Calculated properties

1. AlN(10-10), with one NH2 on each top Al and one H on each top N, reaction N-AlMeCl* + NH2 → N-AlMe(NH2)* + Cl (ligand's substitution by a radical; following N-H* + AlMe2Cl → N-AlMeCl* + CH4; the grafted Al is bonded to one N and one NH2 of the surface), 0.93 nm² cell: HSE06-D3(BJ)//r2SCAN+rVV10 (remark: not checked against measurements) net energy change from isolated reactants to isolated products 0.81 eV, ΔE (separated reactants → adsorbed products, before desorption) -0.47 eV, volatile by-product desorption energy 1.28 eV
2. OSG (SiCOH) with one methyl group per three Si atoms (modeled as Si30C10O55H30), reaction Si-O + H2S → Si-SH + H-O of one molecule with one Si-O bond, site selected as typical, Si–O distance 1.6 Å, first shell of 4 O for the attacked Si and 2 Si for the leaving O, Si–O–Si = 145°: r2SCAN on r2SCAN+rVV10 geometries (remark: the same calculation in r2SCAN+rVV10 missed its lab check on reaction energies; the glass is a bond-switching model) reaction energy ΔE referenced to the isolated molecule and the bare glass, negative if favorable 1.60 eV
3. N2H4(ads) → NH2NH(ads) + H(ads) on acetylacetonate-covered Ru(10-15) (1.8 ligands/nm²), 1.69 nm² cell, acac: acetylacetonate: r2SCAN+rVV10//rev-vdW-DF2 (remark: not checked against measurements) energy of reaction with all species adsorbed separately -0.23 eV
4. Si3H8(a) → SiH3SiHSiH3(a) + H(a) on Si-terminated t-MoSi2(112) predosed to a coverage of 5.6 I atoms/nm², 1.24 nm² surface supercell: RPBE//rev-vdW-DF2 (remark: not checked against measurements; the surface itself rearranges; the layer rearranges into a higher form than its reference, and a lower one may exist; the search may have missed a lower arrangement of the layer) energy of reaction with all species adsorbed separately 0.94 eV
5. Al(CH3)2F* → Al(CH3)2* + F* on the Al-terminated D0₂₃ ZrAl3(110) surface: optB88-vdW//rev-vdW-DF2 (remark: this method puts whole depositions too far uphill) energy of reaction with all species adsorbed separately 0.31 eV
6. a-In2O3, reaction In-O + NH3 → In-NH2 + H-O of one molecule with one In-O bond, d(In–O) = 2.15 Å, bond selected for a low-lying product, attacked In 6-fold coordinated by O, leaving O 4-fold coordinated by In, angles 95°, 103°, 124° to the bond: PBE0-D3(BJ) on r2SCAN+rVV10 geometries (remark: the same calculation in r2SCAN+rVV10 missed its lab check on reaction energies; a learned potential made the glass; other bonds change too; the search is unsure in glasses with a metal) reaction energy ΔE referenced to the isolated molecule and the bare glass, negative if favorable -0.28 eV
7. bare α-Al2O3(1-102), etch step SF4(g) → F (on 1 Al) + SF3 (on 1 O) (SF4 breaking its S-F bond), 1.22 nm² cell: RPBE//r2SCAN+rVV10 (remark: not checked against measurements) reaction energy ΔEr (product relative to isolated reactants) -0.81 eV
8. CH3C(CH2)NH2* → CH3C(CH)NH2* + H* on Co/Si-terminated CoSi2(110): optB88-vdW//rev-vdW-DF2 (remark: not checked against measurements) energy of reaction with all species adsorbed separately 0.29 eV